Computed values

Calculations on the reaction Ir(hfac)(CO)2(g) + (CH3)2NNH2(g) → Ir(s) + 2 CF3CHO(g) + CH3NCH2(g) + HCN(g) + 2 CO(g) + 1/2 H2(g) (hfac: hexafluoroacetylacetonate) with optB88-vdW//rev-vdW-DF2 (remark: this method missed its lab check, putting depositions too far uphill) yield an electronic energy of reaction of 3.77 eV, a Gibbs reaction energy at 200 °C, all gases at 1 bar each of -0.32 eV, a Gibbs reaction energy at 300 °C, all gases at 1 bar each of -1.06 eV and a Gibbs reaction energy at 400 °C, all gases at 1 bar each of -1.80 eV.
Calculations on the etch step (*Si)SiCl3 + Cl(g) → *Si• + SiCl4(g) (Cl• breaking the last Si-Si back bond; once the site has reacted with 2 Cl2) on Si₀.₅Ge₀.₅(100)-(2×1), with one Cl on each dimer atom (site with one Si initially bonded to three Cl (2.05, 2.06, 2.06 Å) and one Si (2.46 Å), cell area 1.22 nm²) with rev-vdW-DF2//r2SCAN+rVV10 (remark: r2SCAN+rVV10 missed its lab check on barriers; includes the strain of a crowded layer; one random arrangement of the alloy; semilocal DFT tends to lower or remove radicals' barriers; without the halogen atom's spin-orbit coupling) yield a transition-state energy vs. reactants at infinite separation of -0.20 eV.
With LAK on r2SCAN geometries, we obtain for an O atom (of a hydroxyl; neighbours In at 2.18 Å (which has 6 O), In at 2.21 Å (6 O), In at 2.44 Å (6 O); H at 0.994 Å; 0.99 Å from the defect) at interstitial H (charge +1; as a hydroxyl; nearest metals Zn at 2.2 Å, In at 2.4 Å, In at 2.6 Å, Ga at 2.6 Å and In at 2.9 Å) in amorphous In-Ga-Zn oxide (In:Ga:Zn = 3:1:1) (remark: such values missed their lab check; a learned potential made the glass) a NQCC C_Q for ¹⁷O of 5.22 MHz and an EFG asymmetry parameter η of 0.86.
Calculations on the reaction Si3H8* → SiH3SiH2SiH2* + H* on Si-terminated CoSi2(111) precovered with 3.6 CO per nm² (1.12 nm² cell) with r2SCAN+rVV10//rev-vdW-DF2 (remark: the same calculation in rev-vdW-DF2 missed its lab check on clean surfaces' barriers; the clean surface's value is doubtful; it binds differently on the clean surface) yield a ΔΔE_TS (covered − clean, each vs. gas phase) of 0.31 eV.
Calculations on the gas-phase protolysis MoO2(acac)2 + CH3OH → MoO2(CH3O)(acac) + Hacac (Hacac: acetylacetone (enol), acac: acetylacetonate) with PW6B95-D3(BJ)//ωB97X-D3(BJ) (remark: the same calculation in ωB97M-V missed its lab check on activation energies; the saddle lies below the separated products) yield an activation enthalpy ΔH‡ at 298 K for the singlet pathway from isolated reactants of -11.0 kJ mol⁻¹.
With harmonic transition-state theory on r2SCAN+rVV10//rev-vdW-DF2, we obtain for Si₃H₈* → SiH₃SiH₂* + SiH₃* on C54-TiSi₂(111) (Si-terminated) with 4.4 CH₃CH(CH₃)O/nm² preadsorbed (in-plane cell area 1.36 nm²) (remark: the same calculation in rev-vdW-DF2 missed its lab check on clean surfaces' barriers; the surface itself rearranges; the layer rearranges into a higher form than its reference, and a lower one may exist; an adsorbed state may be short-lived; the layer has a lower arrangement that the search missed; the saddle has no imaginary mode on a rigid slab; counts from the reactant's rearranged layer; the top may be too high, as its layer is in a higher form than the reactant's; the search may have missed a lower arrangement of the layer) a common logarithm of the rate constant of the back reaction in s⁻¹ per site, at 300 °C and unit coverages of 3.1.
With HSE06, we obtain for Ag on Zn's site next to Si on Zn's site in wurtzite ZnO in P63mc (charge +2, spin 1/2, about C1 symmetry, nucleus: O with 3 Zn at 1.95 to 1.98 Å and 1 Ag at 2.06 Å, 2.06 Å from the atom with the most spin) a ¹⁷O HFC principal value Aii (lowest in magnitude) of 4.53 MHz, a principal component of A(¹⁷O) with the second-largest magnitude of 4.75 MHz, a ¹⁷O principal hyperfine coupling constant (largest in magnitude) of -72.6 MHz and a core-polarization contribution to the ¹⁷O isotropic hyperfine coupling constant of 22.0 MHz.
With r2SCAN+rVV10, we obtain for the band of the symmetric C-H stretch of CH3 bonded to C (4 modes per cell) at the reacting site after the step Hf(NEtMe)4 → Hf(NEtMe)3* + NEtMe* on clean Ge(100)-p(2×2) with buckled dimers (in-plane cell area of 1.3 nm²) (remark: the product may have lower forms) a harmonic vibrational frequency of the band's lowest mode of 2985 cm^-1 and a harmonic frequency ω of the band's highest-frequency mode of 3016 cm^-1.
Calculations on Cd migration by the vacancy mechanism in NbAl3 in I4/mmm (on Al's site, paired with a vacancy of Al) with RPBE on r2SCAN geometries (remark: not checked against measurements; activation energies built on it missed their lab check) yield an in-plane migration barrier, (001) plane of 0.86 eV, an upper bound on the migration barrier for three-dimensional diffusion of 1.28 eV and an E_saddle,max (solute hops) − E_min (solute–vacancy pair) of 0.86 eV.
Calculations on the Si-Cl pair (Si_Zr–Cl_O) in m-ZrO₂ (charge 0, spin 1/2, on the O site with 3 Zr at a mean 2.09 Å, about C1 symmetry, nucleus: Zr with 7 O at 2.05 to 2.32 Å, 5.65 Å from the atom with the most spin) with DD-PBE0 on HSE06 geometries (remark: this charge is never the stable one) yield an atomic spin population (Voronoi partitioning) of 0.008 electrons.
With ωB97X-D3(BJ), we obtain for the SiH₃N(CH₃)₂ + SiCl(CH₃)₃ → SiH₂ClN(CH₃)₂ + SiH(CH₃)₃ TS (ligand exchange, gas phase) (singlet PES) an imaginary frequency ν‡ (absolute value) of 148 cm^-1, a bond length d_Si–Si of the additional intermolecular bond between the reactants of 2.96 Å, a Mayer BO of the additional intermolecular Si-Si bond between the reactants of 0.17 and a net charge of the first reactant fragment from Hirshfeld population analysis of 0.10 e.
Calculations on Sn replacing Sb (Sn_Sb) in zinc blende GaSb in No. 216 (N_defect = 1e20 cm^-3, charge state -1, free-carrier scattering omitted) with r2SCAN + T-matrix and Boltzmann transport (remark: this method missed its lab check on dopants that give free carriers; the defect's scattering is probably a little low) yield an avg. phonon-defect scattering rate (ΔIFC only, f = 0.5 THz) of 0.0057 ns⁻¹, an avg. phonon-defect scattering rate (ΔIFC only, f = 1 THz) of 0.16 ns⁻¹, an avg. phonon-defect scattering rate (ΔIFC only, f = 1.5 THz) of 6.9 ns⁻¹, an avg. phonon-defect scattering rate (ΔIFC only, f = 2 THz) of 11 ns⁻¹ and an avg. phonon-defect scattering rate (ΔIFC only, f = 3 THz) of 0.25 ns⁻¹.